Task: estimate the SevenNet-l3i5 (machine-learned potential) result for the (010) surface of MgSiPAs (space group Cc) (4.1 Å film).
Answer: γ_surf 0.57 J/m^2

Q: What does PET-OMAD-S (machine-learned potential) give for the (110) surface of cubic ZrCuGa (space group F4̄3m, No. 216) (10.5 Å film)?
A: The γ_surf is 1.91 J/m^2.